DFT results

- SiC, B migration by the vacancy mechanism, 4H, on C's site, paired with a vacancy of C, charge +1: DFT-r2SCAN (remark: this method missed its lab check) Em in the (0 0 1) plane 5.35 eV
- La2Cu2GeSi [P-6m2], (10-10) surface, ending in 2 La over CuSi: DFT-r2SCAN workfunction 2.39 eV
- hexagonal GeO₂, Li interstitial, in the growth that favours it most: r²SCAN with HSE06 band edges (remark: further charges may be stable) energy of defect formation with the Fermi level at the gap centre -0.70 eV
- Dy₂CuS₂O₁₄Te₂ [P-1], (010)-oriented surface, terminated by O over O and Te: DFT-r2SCAN outward shift δz of outer O atoms with respect to mid-slab -0.17 Å